Simulation summary

compound; case; functional; remark; electron affinity [eV]
TiSeTe; sheet; DFT-PBE; doubtful; 5.13